Computed values

compound & case & method & remark & Si 2p BE shift vs. pristine crystal [eV] & initial-state Si 2p binding-energy shift with respect to the pristine crystal [eV] & screening contribution to the Si 2p binding-energy shift with respect to the pristine crystal [eV] \\
\hline
diamond cubic Si & substitutional gallium adjacent to hydrogen in an interstitial position (Ga$_\text{Si}$–H$_\text{i}$), charge 0, atom: Si with 3 Si at 2.34 to 2.35 Å and 1 Ga at 2.35 Å, 2.4 Å from the defect & r²SCAN ΔSCF & such values missed their lab check; one k-point can split like atoms by about 0.3 eV; the frozen core may make Si's shifts 10 to 20% too large & -0.32 & -0.30 & -0.02 \\